Compound & Space group & Case & Method & Remark & Distance from Pt to Ge (the 4 nearest Ge) [Å] \\
\hline
diamond-cubic germanium & Fd$\bar{3}$m & platinum on a lattice site (Pt$_\text{Ge}$), neutral & GGA-PBEsol & rough, as its electronic state depends on the k-points & 2.39 \\